First-principles data

Ir-Rh-Sn compound IrRhSn$_4$ [P4/mmm]; DFT (PBEsol); lowest ω$_{opt}$(Γ) (< 0 if imaginary) 83.65 cm⁻¹; phonon-limited basal-plane resistivity at 300 K 15.91 μΩ-cm; c-axis resistivity due to electron-phonon scattering at 300 K 17.73 μΩ-cm; electron-phonon interaction constant lambda 0.449; electron mean free path (EMFP) at 300 K 8.665 nm
CoIr3Sb4Se4 [R3], on the lattice of CoIr3Sb4Te4; hybrid DFT (HSE06); lowest ω$_{opt}$(Γ) (< 0 if imaginary) 93.40 cm⁻¹
Ru-Pt-Al compound RuPtAl$_2$ [P4/mmm]; DFT (PBEsol); lowest ω$_{opt}$(Γ) (< 0 if imaginary) 134.6 cm⁻¹
Ni$_4$AgSb (nickel silver antimonide) [C2/m]; DFT (r2SCAN); lowest ω$_{opt}$(Γ) (< 0 if imaginary) 40.81 cm⁻¹
VCaO$_2$H [P4/mmm]; SOGGA (remark: not the ground state; doubtful); lowest ω$_{opt}$(Γ) (< 0 if imaginary) 160.8 cm⁻¹
Ga$_4$BNP$_4$ [R3m]; PET-OMAD-S (machine-learned potential); lowest ω$_{opt}$(Γ) (< 0 if imaginary) 58.23 cm⁻¹
C$_9$Si [R3m]; DFT (PBEsol); lowest ω$_{opt}$(Γ) (< 0 if imaginary) 226.7 cm⁻¹
NaLuO$_2$ (sodium lutetium oxide) [P6$_3$/mmc], under 6 GPa pressure; N12; lowest ω$_{opt}$(Γ) (< 0 if imaginary) 29.20 cm⁻¹; average ε$_∞$ 3.476; orientationally averaged refractive index in the long-wavelength limit 1.865; extraordinary minus ordinary refractive index -0.233
RbSc2F7 [Cmmm]; DFT (r2SCAN); lowest ω$_{opt}$(Γ) (< 0 if imaginary) 69.76 cm⁻¹; average ε$_∞$ 2.343; orientationally averaged refractive index in the long-wavelength limit 1.531
osmium tetraphosphide [C222$_1$]; SevenNet-0 (machine-learned potential); lowest ω$_{opt}$(Γ) (< 0 if imaginary) 77.06 cm⁻¹
Mg-W-Pt compound Mg$_2$WPt$_3$ [P4/mmm]; SOGGA; lowest ω$_{opt}$(Γ) (< 0 if imaginary) 57.81 cm⁻¹
Al-In compound Al$_2$In [C2/m]; PET-OMat-S (machine-learned potential); lowest ω$_{opt}$(Γ) (< 0 if imaginary) 84.18 cm⁻¹
nickel(II) niobate [C2/m]; CHGNet 0.3.0 (machine-learned potential); lowest ω$_{opt}$(Γ) (< 0 if imaginary) 67.52 cm⁻¹
CaPdAs2O6 [R3]; DFT (PBEsol) (remark: doubtful: the cell may not be fully relaxed); lowest ω$_{opt}$(Γ) (< 0 if imaginary) -27.15 cm⁻¹; average ε$_∞$ 5.200
LiRu$_2$B$_2$ (lithium ruthenium boride) [P4/mbm]; DFT (PBEsol); lowest ω$_{opt}$(Γ) (< 0 if imaginary) 137.6 cm⁻¹; phonon-limited basal-plane resistivity at 300 K 35.42 μΩ-cm; c-axis resistivity due to electron-phonon scattering at 300 K 44.84 μΩ-cm; electron-phonon interaction constant lambda 0.484; electron mean free path (EMFP) at 300 K 4.603 nm
HgK$_2$SiSSe$_3$ [Cm]; DFT (PBEsol); lowest ω$_{opt}$(Γ) (< 0 if imaginary) 40.70 cm⁻¹